Li2GeSO2 [Cc, monoclinic] by SevenNet-l3i5+D3(BJ) (machine-learned potential) (remark: doubtful: it includes the strain energy of another functional's geometry) -> E_mix (ref. Li2GeO3 and Li2GeS3, both Imm2) 100.5 meV per atom